DFT results

compound; case; functional; remark; result
clean Cu(111) surface; "reaction Ru(EtCp)2 → C14H17Ru* + H* (by C-H scission; Ru(EtCp)2 = bis(ethylcyclopentadienyl)ruthenium) at a full inhibitor layer of ethanethiol (bound by EtSH → C2H5S* + ½ H2; 6.1 per nm²), less one molecule per cell,, 1.48 nm² supercell, gas pressure 10 Pa"; transition-state theory on r2SCAN+rVV10; "not checked against measurements; assumes that the H is carried off; with estimated vibrations"; "common logarithm of the net per-site reaction rate in s⁻¹ at 150 °C, competition from other reactions ignored -8.2; common logarithm of the net per-site reaction rate in s⁻¹ at 250 °C, competition from other reactions ignored -6.8; common logarithm of the net per-site reaction rate in s⁻¹ at 350 °C, competition from other reactions ignored -5.7"
TiN (100), bare; "reaction MoOCl4 → MoOCl3* + Cl* at a full inhibitor layer of acetylacetone (enol) (bound by Hacac → C5H7O2* + ½ H2; 3.4 per nm²), 1.78 nm² supercell, gas pressure 10 Pa"; transition-state theory on r2SCAN+rVV10; "not checked against measurements; a product has no bond to the surface, and might desorb; each molecule is taken to wait as the bound ion; its electronic state is in doubt; the adsorbed precursor is ionized, so this holds only at about one per cell; the product can fall back, so it assumes a further step that takes 1 s; with estimated vibrations"; "common logarithm of the net per-site reaction rate in s⁻¹ at 250 °C, competition from other reactions ignored -6.0; common logarithm of the net per-site reaction rate in s⁻¹ at 400 °C, competition from other reactions ignored -5.1; common logarithm of the net per-site reaction rate in s⁻¹ at 550 °C, competition from other reactions ignored -4.5"
amorphous SiO2 with 4.1 OH per nm²; "reaction O-H* + Hf(NMe2)4 → O-Hf(NMe2)3* + HNMe2 (Hf(NMe2)4 = tetrakis(dimethylamido)hafnium) at a full inhibitor layer of pivalic acid (bound by tBuCOOH + OH* → C5H9O2* + H2O; 2.8 per nm²), less one molecule per cell,, 1.45 nm² cell, gas at 10 Pa"; transition-state theory on optB88-vdW//r2SCAN+rVV10; "not checked against measurements; from a constrained structure, not a true saddle; one patch of a glass that a learned potential made; the slab has a lower form; the true top may be higher; with estimated vibrations"; "common logarithm of the net per-site reaction rate in s⁻¹ at 150 °C, competition from other reactions ignored 3.8; common logarithm of the net per-site reaction rate in s⁻¹ at 250 °C, competition from other reactions ignored 2.4; common logarithm of the net per-site reaction rate in s⁻¹ at 350 °C, competition from other reactions ignored 1.2"
amorphous HfO2 with 6.7 OH per nm²; "reaction O-[C3H9Si]* + Hf(NEtMe)4 → O-Hf(NEtMe)3* + [C3H9Si]NEtMe (Hf(NEtMe)4 = tetrakis(ethylmethylamido)hafnium) at a full inhibitor layer of (dimethylamino)trimethylsilane (bound by SiMe3(NMe2) + H* → SiC3H9* + C2H7N; 2.5 per nm²), 1.19 nm² cell, gas at 10 Pa"; transition-state theory on ωB97M-V//r2SCAN+rVV10; "not checked against measurements; one patch of a glass that a learned potential made; with estimated vibrations"; "common logarithm of the net per-site reaction rate in s⁻¹ at 150 °C, competition from other reactions ignored -28.8; common logarithm of the net per-site reaction rate in s⁻¹ at 250 °C, competition from other reactions ignored -24.1; common logarithm of the net per-site reaction rate in s⁻¹ at 350 °C, competition from other reactions ignored -20.9"